Simulation summary

formula  system  functional  remark  result
gas-phase dissociation Sb(NEtMe)2(OH) → Sb(NEtMe)(OH) + NEtMe  -  B2GP-PLYP-D3(BJ)//ωB97X-D3(BJ)  not checked against measurements  dissociation energy at 0 K 2.43 eV
AlN  Ca–Zr complex (Ca_Al–Zr_Al), charge +1, spin 1/2, about C1 symmetry, nucleus: Ca with 5 N at 2.16 to 2.76 Å, part of the defect, 2.19 Å from the atom with the most spin  HSE06  the isotropic part lacks core polarization  principal ⁴³Ca hyperfine coupling smallest in magnitude -9.21 MHz; ⁴³Ca principal hyperfine constant A_2 (middle in magnitude) -9.39 MHz; largest-magnitude principal value of the ⁴³Ca hyperfine tensor -36.0 MHz
α-Al2O3  substitutional Co impurity at the Al site, spin state with total moment 2 μB for defect charge 0 and 3 μB for defect charge -1, metastable form of the defect at charge 0  r2SCAN  a lower electronic state was found; such values missed their lab check  PL band width W(0 K) for electron capture by the 0 state 0.73 eV; luminescence band width at 0 K for capture of a hole by the defect with charge -1 0.66 eV
missing oxygen atom in amorphous In-Zn oxide with an In-to-Zn atomic ratio of 1:2  structure 1, 156 atoms per cell  HISS + transition-state theory with r²SCAN prefactors  a learned potential made the glass; not checked against measurements  defect diffusivity at 200 °C in charge state +2, as log10(D in cm²/s) -15.2; defect diffusivity at 300 °C in charge state +2, as log10(D in cm²/s) -12.7; defect diffusivity at 400 °C in charge state +2, as log10(D in cm²/s) -10.9
vacancy of Sn beside an adatom of H in free-standing monolayer 1T-SnS2  -  rev-vdW-DF2  the same atoms are lower as another defect; such values missed their lab check  (2+/1+) charge transition level above the VBM -0.78 eV; (2+/1+) charge transition level below the CBM 2.26 eV; vacuum-referenced (+2/+1) charge transition level -7.72 eV
GaAs(110) surface with each top-layer Ga capped by one OH and each top-layer As by one H  band of the Si-O stretch of O bonded to Ga and Si (mixed with the Ga-O stretch of O bonded to Ga and Si; one mode per cell) at the reacting site after the step O-H* + SiMe3(NMe2) → O-SiMe3* + HNMe2, 1.4 nm² per periodic cell  PBEsol  the product may have lower forms  harmonic vibrational frequency 923 1/cm
4H-SiC  P–vacancy complex (P_C–V_Si), 4H polytype, charge -3, on the Si site with 4 C at 1.88 to 1.89 Å and the C site with 4 Si at 1.89 Å, atom: C with 3 Si at 1.78 Å, 2.1 Å from the defect  r²SCAN ΔSCF  such values missed their lab check  C 1s XPS chemical shift vs. the equivalent site in the defect-free crystal -2.96 eV; ΔE_B(C 1s) relative to the perfect-crystal C site average -2.99 eV; initial-state contribution to the C 1s core-level shift relative to the same site in the perfect crystal -2.73 eV; screening contribution to the C 1s binding-energy shift with respect to the corresponding site in the pristine crystal -0.23 eV
ReHCl4···SiHCl3 product complex formed by gas-phase ligand exchange between ReCl5 and SiH2Cl2  spin triplet  PBE0-D3(BJ)//ωB97X-D3(BJ)  not checked against measurements; strong spin-orbit coupling is left out  relative enthalpy at 298 K (vs. separated reactants) -40.9 kJ/mol
baddeleyite (ZrO2)  Nb–vacancy complex (Nb_Zr–V_O), charge +2, spin 1/2, on the O site with 3 Zr at a mean 2.09 Å, about C1 symmetry, nucleus: O with 3 Zr at 2.07 to 2.11 Å, 3.64 Å from the atom with the most spin  r²SCAN on HSE06 geometries  -  quadrupolar coupling constant χ of oxygen-17 -1.12 MHz; net unpaired spin inside the atomic Voronoi polyhedron 0.019 electrons
elementary step *Si2H6 → 2 *SiH3 on Mo(321) in the presence of 3.6 preadsorbed N(CH3)2 species per nm²  slab cell with a surface area of 1.11 nm²  RPBE//rev-vdW-DF2  an adsorbed state may be short-lived; only a state on top of the layer, and a chemisorbed one may have been missed; it may split as it lands; the layer rearranges into a higher form than its reference, and a lower one may exist; getting through the layer probably has a higher barrier; only an estimate, as no saddle converged; the reactant is unbound in this method, so this means little  activation energy from the adsorbed reactant 1.72 eV
GaP (F-43m) with a substitutional zinc concentration of 1.5×10²¹ cm⁻³ (6.25% of the gallium sublattice)  periodically repeated neutral dopants, lattice constants fixed at the undoped r2SCAN values  r2SCAN  not checked against measurements  change in Fermi level penetration into the valence band caused by the spin–orbit interaction (undoped host, rigid-band model, matched hole concentration) 0.027 eV
an extra Ta atom in amorphous InGaZnO4  charge +5, mean over cells  r2SCAN  a learned potential made the glass; a saddle is unconfirmed  Bader charge of Ta at the transition state of migration 2.94 e; total spin moment at the transition state (TS) of the hop 0.0 μB; first-neighbor distance of Ta at the saddle point for migration 1.88 angstrom; elastic strain energy of the glass network at the migration transition state 12.81 eV